Calculated properties

- rhombohedral MgCd₄Te₅ (space group R3m): HSE06 + SOC intrinsic σ/τ along c at 900 K 0.00030 ×10¹⁸ per Ω m s
- tetragonal Ag₃InAl₂Se₆ (space group I4̄): HSE06 + SOC intrinsic conductivity normalised by the relaxation time τ at 900 K 0.00011 ×10¹⁸ per Ω m s
- hexagonal WMoS₄ (space group P6̄m2): HSE06 + SOC σa/τ (undoped, 600 K) 2e-05 ×10¹⁸ per Ω m s, intrinsic σ/τ along c at 600 K 6.4e-06 ×10¹⁸ per Ω m s, intrinsic σ/τ along c at 900 K 0.00091 ×10¹⁸ per Ω m s
- monoclinic Sr₆SbP₃ (space group P2₁/m): HSE06 + SOC largest principal value of the undoped σ/τ tensor at 600 K 5.1e-05 ×10¹⁸ per Ω m s, electrical conductivity divided by relaxation time (undoped, second-best conducting axis, 600 K) 2.1e-05 ×10¹⁸ per Ω m s, σ3/τ (undoped, 600 K) 1.3e-05 ×10¹⁸ per Ω m s
- hexagonal Ti₂CS (space group P6₃/mmc): r2SCAN + SOC (remark: The undoped crystal's own electrons and holes change the coefficient by 10 μV/K or more up to 10²¹ per cm³ at 300 K, up to 10²¹ at 600 K and up to 10²¹ at 900 K, and the second set's often at heavier doping and lower temperature too. Those values hang on the overlap, and on giving electrons and holes the same relaxation time. r2SCAN can close a real gap) σa/τ (undoped, 300 K) 160 ×10¹⁸ per Ω m s
- orthorhombic Ca₃PbH₂ (space group Cmcm): r2SCAN + SOC (remark: The undoped crystal's own electrons and holes change the coefficient by 10 μV/K or more up to 10¹⁸ per cm³ at 300 K, up to 10¹⁹ at 600 K and up to 10¹⁹ at 900 K, and the second set's often at heavier doping and lower temperature too. Those values hang on the gap, and on giving electrons and holes the same relaxation time. r2SCAN usually makes a gap too narrow. HSE06 gives these bands a gap of 0.26 eV) intrinsic conductivity normalised by the relaxation time τ at 300 K 0.073 ×10¹⁸ per Ω m s
- La3CuSnS7 (space group P63): r2SCAN + SOC σa/τ (undoped, 900 K) 1.2e-05 ×10¹⁸ per Ω m s, intrinsic σ/τ along c at 900 K 3.3e-05 ×10¹⁸ per Ω m s
- hexagonal YZn₃N₃ (space group P6₃/mmc): HSE06 + SOC σa/τ (undoped, 900 K) 6.1e-05 ×10¹⁸ per Ω m s, intrinsic σ/τ along c at 900 K 5e-05 ×10¹⁸ per Ω m s
- orthorhombic cadmium diphosphide: HSE06 + SOC intrinsic conductivity normalised by the relaxation time τ at 900 K 2.2e-05 ×10¹⁸ per Ω m s
- trigonal WMoSe₄ (space group P3̄m1): HSE06 + SOC intrinsic conductivity normalised by the relaxation time τ at 600 K 3.5e-05 ×10¹⁸ per Ω m s
- monoclinic La₂AlN₃ (space group C2/c): r2SCAN + SOC intrinsic conductivity normalised by the relaxation time τ at 900 K 4e-05 ×10¹⁸ per Ω m s
- orthorhombic Cu₂SnO₃ (space group Imm2): HSE06 + SOC σa/τ (undoped, 300 K) 15 ×10¹⁸ per Ω m s, σa/τ (undoped, 600 K) 19 ×10¹⁸ per Ω m s, σa/τ (undoped, 900 K) 24 ×10¹⁸ per Ω m s, σb/τ (undoped, 300 K) 4.1 ×10¹⁸ per Ω m s, σb/τ (undoped, 600 K) 6.7 ×10¹⁸ per Ω m s, σb/τ (undoped, 900 K) 9.5 ×10¹⁸ per Ω m s